Simulation summary

r2SCAN with a full core hole gives an O atom (neighbours Ga at 1.95 Å (which has 5 O), In at 2.14 Å (5 O), In at 2.23 Å (6 O)) in amorphous indium gallium oxide with an atomic In:Ga ratio of 1:2 (defect-free quenched configuration #5, spectral broadening 1 eV, measured ZnO peak used as the energy calibration standard) (remark: not checked against measurements; a learned potential made the glass) a cross section at the 1st of 3 maxima in the O K-edge NEXAFS spectrum of 0.82 Mb, a cross section at the 2nd of 3 maxima in the O K-edge NEXAFS of 0.86 Mb and a σ_peak (O K-edge XAS, peak 3 of 3) of 0.34 Mb.

r2SCAN ΔSCF on r2SCAN+rVV10 geometries predicts that an Al atom (bonded to 3 O of the surface) of the adsorbed product of the step O-H* + (O)2AlMe* → (O)3Al* + CH4 (earlier: AlMe3 monomer binds at O-H and loses Me as CH4, then the grafted group loses Me as CH4 to another O-H) on amorphous SiO2 with 4.1 OH groups/nm² (0.69 nm⁻² coverage) (remark: its lab check passed, but had no case like this; one small patch, and a learned potential made the glass; the surface is metastable, as it has a lower form; its calibration, in a metal, may not carry over; the product may have lower forms) has an Al 2p3/2 core-level binding energy (CLBE, from the surface's pre-adsorption vacuum level, aligned to one measured peak) of 81.69 eV.

r2SCAN+rVV10 gives Mg-site C in ordered Mg0.75Cd0.25Te (space group P-43m) (chemically ordered alloy) a shortest C–Te bond length, q = +2 of 2.26 Å, a C dopant offset from the lattice site at q = +2 of 0.05 Å, a shortest C–Te bond length, q = 0 of 2.44 Å, a C dopant offset from the lattice site at q = 0 of 0.01 Å, a shortest C–Te bond length, q = -1 of 2.16 Å and a C dopant offset from the lattice site at q = -1 of 1.98 Å.

HSE06 hybrid DFT gives N-site F paired with Ga-site In in α-gallium nitride (ground-state structure at each charge state q) (remark: not checked against measurements) a ΔE_form at ε_vol = -1.5% (hydrostatic), q = +2, EF at VBM of 245 meV, a ΔE_form at ε_vol = +1.5% (hydrostatic), q = +2, EF at VBM of -241 meV, a strain-induced shift in formation energy under -2% in-plane biaxial strain on (001), q = +2, EF = E_VBM of 619 meV, a strain-induced shift in formation energy under +2% in-plane biaxial strain on (001), q = +2, EF = E_VBM of -354 meV, a formation enthalpy change of the defect in charge state +2 with uniaxial loading along [100] to -1% strain, preferred orientation, Fermi energy at the valence-band edge of 170 meV and a formation enthalpy change of the defect in charge state +2 with uniaxial loading along [100] to +1% strain, preferred orientation, Fermi energy at the valence-band edge of -52 meV.

RPBE on rescaled r2SCAN geometries gives the F-O pair (F off-centre on a vacant Ir site and O off-centre on a vacant Ir site) in iridium (Ir) (space group Fm-3m) (108-site supercell, r = 2.28 Å, lattice-site spacing 2.72 Å, no neighbours of the host in common, F with 2 Ir neighbours, O with 3 Ir neighbours) (remark: the same calculation in r2SCAN missed its lab check on indium's pairs in Cu and Ag; may include binding to the vacancies beside the guests; the interaction reaches far, so further shells and periodic images may matter) a binding energy Eb (positive values indicate an attractive interaction) of 1.380 eV.

RPBE//rev-vdW-DF2 predicts that CH3O* → CH3* + O* on Si-terminated HfSi(210) (b < c < a) (remark: a structure isn't fully relaxed) has an activation barrier relative to the adsorbed reactant of 1.66 eV.

optB88-vdW on rev-vdW-DF2 geometries gives an ordered monolayer of the carboxylic acid C13H26O2 (R-COOH → RCOO* + H*, R = dodecyl, H* on a surface anion) on bare α-Al2O3(1-102) (remark: not checked against measurements; a small difference, which magnifies errors) a reaction energy ΔEr per molecule inserted into the monolayer (from 2.74 to 4.11 molecules/nm², negative if downhill) of -4.8 eV.

r2SCAN meta-GGA gives a Cr interstitial in vanadium aluminum carbide (V2AlC) (space group P63/mmc) (remark: not checked against measurements) an E_sol(Cr) vs. bulk Cr of 4.20 eV.

rev-vdW-DF2 gives the band of the Mo-O stretch of OH bonded to two La and Mo (one mode per cell) at the reacting site after the step O-H* + MoO2Cl2 → O-MoO2Cl* + HCl on hydroxylated hexagonal La2O3(0001) at a coverage of 10.0 OH per nm² (cell area 1.2 nm²) (remark: such values missed their lab check in r2SCAN+rVV10; one of several forms of this termination; the product may have lower forms) a vibrational frequency in the harmonic approximation of 493 1/cm.

harmonic transition-state theory on RPBE//rev-vdW-DF2 gives the reaction Al(hfac)* → Al* + hfac* on Al-terminated θ-CuAl2(001) precovered with 8.2 F per nm² (1.83 nm² cell, hfac: hexafluoroacetylacetonate) (remark: the surface itself rearranges; the layer rearranges into a lower form than its reference; an adsorbed state may be short-lived; the barrier may be too high, as the path starts above the reactants' lowest state; the layer rearranges into a higher form than its reference, and a lower one may exist; may include a further rebuilding of the surface) a log10 of the reverse reaction rate per site in s⁻¹ at unit coverages and 300 °C of 0.2.

HSE06 hybrid DFT predicts that Zn-site Cu paired with an O vacancy defect in wurtzite zinc oxide (charge 0, spin 1/2, about Cs symmetry, nucleus: Zn with 4 O at 1.96 to 2.00 Å, 3.22 Å from the atom with the most spin, mean of 2 alike) (remark: this charge is never the stable one) has a ⁶⁷Zn electric quadrupole coupling e²qQ/h of -4.49 MHz, a quadrupole asymmetry parameter of 0.46, a net spin within the atom's Voronoi cell of 0.001 electrons and an integrated d spin density inside the atomic PAW sphere of 0.001 electrons.

r2SCAN on HSE06 geometries predicts that a Ti interstitial in diamond-cubic germanium (space group Fd-3m) (at the measured lattice, charge +2, spin 1, about C3v symmetry, nucleus: Ge with 4 Ge at 2.44 to 2.52 Å and 1 Ti at 2.92 Å, 2.92 Å from the atom with the most spin, mean of 3 alike) (remark: a mean over unlike nuclei or directions) has a net spin within the atom's Voronoi cell of 0.080 electrons.

transition-state theory on RPBE with r2SCAN+rVV10's prefactor predicts that a single titanium adatom at an A-type step, with its square microfacet, on Os(0001) (remark: the same calculation in r2SCAN+rVV10 missed its lab check on barriers) has a step-down hop rate per path at 25 °C of 150 s⁻¹, a step-down hop rate per path at 100 °C of 19000 s⁻¹, a step-down hop rate per path at 250 °C of 4.7e+06 s⁻¹ and a step-down hop rate per path at 400 °C of 1e+08 s⁻¹.

optB88-vdW on rev-vdW-DF2 geometries gives an ordered monolayer of the phosphonic acid C6H7O3P (R-PO(OH)2 → RPO3* + H2, R = phenyl) on bare Al(111) (3.63 molecules per nm², 1 per cell) (remark: this kind of calculation missed its lab check; such changes were mostly too negative; noisy by about 0.05 eV; a thicker slab binds a little more weakly) a work-function modification Δϕ due to the coating of -1.19 eV.

HSE06 ΔSCF on r2SCAN+rVV10 geometries predicts that a surface Si atom (bonded to N and 2 Si, and to F of the adsorbate; 1.7 Å below the adsorbate-free surface's top heavy atom) beside reacted SF6 (split into F4S (with no bond to the surface) and 2 × F (on Si)) on (NH2 + H)/Si(100)-(2×1) (one pair per dimer, all NH2 on one side of the row) (0.85 nm⁻² coverage) (remark: its lab check passed, but had no case like this; other products may be lower) has a Si 2p3/2 core-level binding energy (CLBE, from the surface's pre-adsorption vacuum level, aligned to one measured peak) of 105.11 eV and a Si 2p3/2 relative binding energy (substrate line set to zero) of 1.75 eV.

PBEsol on rescaled r2SCAN geometries gives cleavage through a sheet of W on Ti sites in the (100) plane of TiN (space group Fm-3m) (2.79 W per nm² or 1 per 4 primitive cells of the plane, neutral cell, cut between atomic planes 2.12 Å apart, with Ti and N outermost on both sides) (remark: not checked against measurements; may be of another magnetic state) an E_seg per W atom (bulk → relaxed cleavage surface, negative values weaken cohesion) of -0.15 eV, a relative change in relaxed work of separation with respect to the pure crystal of -2.3 % and a relaxed work of separation W_sep (both surfaces combined) of 2.91 J m⁻².

HSE06 on r2SCAN+rVV10 geometries predicts that antipolar orthorhombic (Pbca) Hf0.5Zr0.5O2 co-doped with 9.38 cat.% Y and 9.38 cat.% V (cell and ions relaxed to zero stress, single Hf13Zr13Y3V3O64 SQS cell) (remark: not checked against measurements; the polar phase is strongly distorted) has an E − E_Pca2_1 of 47.3 meV per formula unit.

r2SCAN meta-GGA predicts that Ge-site B paired with Si-site Sb in zinc-blende Si0.5Ge0.5 (an ordered alloy, charge 0, C3v symmetry, local vibrational mode: the 2nd highest of 3) has a ¹¹B→¹⁰B isotope shift of the harmonic frequency for the defect's B atom of 21.0 1/cm.

PW6B95-D3(BJ)//ωB97X-D3(BJ) gives the protolytic elimination of HCl from SiHCl2I + HI to form SiHClI2 in the gas phase (remark: the same calculation in ωB97M-V missed its lab check on activation energies) an activation enthalpy at 298 K relative to the separated reactants on the singlet surface of 152.2 kJ/mol.

r2SCAN meta-GGA predicts that an O atom (bonded to 2 In and 2 Zn; 2.94 Å from the defect) at an O vacancy (charge +2; the missing O was bonded to 2 In and 2 Zn; nearest metals Zn at 2.2 Å, In at 2.5 Å, Zn at 2.6 Å, In at 2.6 Å and Zn at 3.3 Å) in amorphous In-Zn oxide (In:Zn = 1:2) (remark: such values missed their lab check; a learned potential made the glass) has a ¹⁷O quadrupolar coupling constant C_Q of -2.47 MHz and a η (EFG) of 0.89.

r2SCAN meta-GGA gives K on Ta's site in amorphous Ta50C25N25 (mean over sites) (remark: not checked against measurements; a learned potential made the glass) a formation energy of the substitutional atom, bulk K and Ta references of 4.64 eV.

r2SCAN meta-GGA predicts that cleavage on the (100) plane of boron nitride (BN) (space group F-43m) (cleaved between atomic layers 0.90 Å apart, one surface B-terminated and the other N-terminated) (remark: may depend on the slab's thickness) has an unrelaxed cleavage energy at full separation of 18.910 J m⁻².

r2SCAN meta-GGA gives an In atom (bonded to 5 O; 3.65 Å from the defect) at an O vacancy with one H 3.8 Å away (charge -1; as H on metal; the missing O was bonded to 3 In and 1 Zn; the metals nearest to the vacant site are Zn at 1.8 Å, In at 1.8 Å, In at 2.2 Å, Zn at 2.9 Å and In at 3.2 Å) in amorphous In-Zn oxide (In:Zn = 2:1) (remark: not checked against measurements; a learned potential made the glass; it may ionize in a larger cell; metals trap two of the electrons, and in HSE06 such forms are almost never as stable as charge +1; without the cell's charged background, about 0.2 eV higher per unit of positive charge; with the core hole its sign may differ) an In 1s XPS binding energy shift (initial-state approximation) referenced to the mean of all In sites in the defect-free film of -0.07 eV and an initial-state ΔBE(In 1s) vs. the same atom without the defect of 0.04 eV.

r2SCAN+rVV10 gives HF-dosed β-Si3N4(0001) with 6.0 nm⁻² OH and 6.0 nm⁻² NH, at HF coverage 2.7 nm⁻² (1.50 nm² surface cell) (remark: a rebuilt layer, which a real surface needn't reach; from a provisional projection; the starting surface has a lower form) an average ICOHP of the F-Si bonds for added F coordinated to 1 Si of -8.62 eV and a mean ICOBI per F–Si bond, added F with 1 Si neighbours of 0.63.

r2SCAN+rVV10//rev-vdW-DF2 predicts that SiH3N(C(CH3)(NCH3))(CH3)* → SiH2N(C(CH3)(NCH3))(CH3)* + H* on the Co/Si-terminated CoSi2(110) surface (remark: not checked against measurements) has a reaction energy for separately adsorbed reactants and products of -1.72 eV.

r2SCAN+rVV10//rev-vdW-DF2 predicts that the reaction SiH3CH3* → CH3* + SiH3* on Si-terminated MnP-type RhSi(011) (axes b < a < c) precovered with 10.1 F per nm² (1.58 nm² cell) (remark: the same calculation in rev-vdW-DF2 missed its lab check on clean surfaces' barriers; the layer has a lower arrangement that the search missed; the saddle has no imaginary mode on a rigid slab; the surface itself rearranges; counts from the reactant's rearranged layer; the top may be too high, as its layer is in a higher form than the reactant's; may include a further rebuilding of the surface) has an apparent activation energy relative to the gas-phase reactant of 0.95 eV.

PBEsol ΔSCF on r2SCAN+rVV10 geometries gives a surface In atom (bonded to 4 O, and to O of the adsorbate; 0.9 Å below the adsorbate-free surface's top heavy atom) beside adsorbed atomic O on bare bixbyite In2O3(111) (coverage 0.56 per nm²) (remark: a bond of the surface opens) an In 3d5/2 relative binding energy (substrate line set to zero) of -0.22 eV.

HSE06 hybrid DFT predicts that Zr_Si near the o-phase Hf0.5Zr0.5O2(100)/amorphous SiO2 heterointerface (z = 1.1 Å into a-SiO2 (z = 0 at interface 1), bonding neighbors: 4 O) (remark: one site in one model) has an integrated spin density in charge state +1 of 1 Bohr magnetons, a nearest-neighbor distance of the Zr atom, to O, charge state +1 of 1.804 Å, a partial charge of the zirconium atom from intrinsic atomic orbitals, charge state +1 of 1.66 e and a largest Hirshfeld atomic magnetic moment, on O, in charge state +1 of 0.69 Bohr magnetons.

HISS + one-dimensional multiphonon theory with HSE06 coupling gives interstitial Ru in 4H-SiC (space group P63mc) (net spin 1 μB at charge -1 and 0 μB at charge -2) (remark: the carrier changes its orbital on the way; such values missed their lab check badly, and real capture can be far faster) an electron trapping cross-section at 300 K, direct multiphonon mechanism, trap charge -1 before capture of 7.4e-17 cm².

RPBE//rev-vdW-DF2 gives the reaction SiH3Cl* → SiH3* + Cl* on Si-terminated tetragonal WSi2(112) precovered with 6.4 Br per nm² (1.24 nm² cell) (remark: the surface itself rearranges; the layer has a lower arrangement that the search missed; the layer rearranges into a higher form than its reference, and a lower one may exist; the reactant is unbound in this method, so this means little) an activation barrier relative to the adsorbed reactant of 2.61 eV.

r2SCAN meta-GGA gives a-In-Hf-Zn-O (In:Hf:Zn = 3:1:2) containing an H_i defect (remark: a learned potential made the glass; not checked against measurements; the RPA puts such levels lower in energy; some of its traps are shallow in r2SCAN, and may ionise in a larger cell) a std. dev. of the charge-state transition level ε(+1/-1) over sites of 0.17 eV and a site-to-site standard deviation of the +1/-1 thermodynamic transition level, allowing any energy-lowering hop in each charge state of 0.15 eV.

DD-PBE0 gives a single Cl-for-O substitution in a low-density model of amorphous InGaZnO4 at 4.75 g/cm³ (remark: a learned potential made the glass; not checked against measurements; the sites that gave a value needn't be typical) a σ(ΔE_rxn) over sites for filling V_O from ½Cl2 (q = 0 → +1, EF = EC) of 0.42 eV.